Computed values

crystal, space group, system, method, remark, result
Co2NiAl3, P4/mmm, -, DFT-PBEsol, -, DOS within ~0.2 eV of EF 0.580 states/eV per atom
tetragonal Ba4Se3Te, I4/mmm, -, DFT-HSE06, -, G_Hill 21.15 GPa; E_VRH 53.00 GPa; elastic stiffness coefficient c11 80.45 GPa; elastic stiffness coefficient c12 12.70 GPa; elastic stiffness coefficient c13 13.22 GPa; elastic stiffness coefficient c33 82.50 GPa
monoclinic Nb4W2C5, C2, "N_C center (site 4 of 5), 1 in 15", HISS, -, DOS within ~0.4 eV of EF 0.323 states/eV per atom
Mn2FeSi, I4/mmm, "Al substituting for Si, 1 in 8", SOGGA, doubtful: it includes the strain energy of another functional's geometry, substitution energy 1.08 eV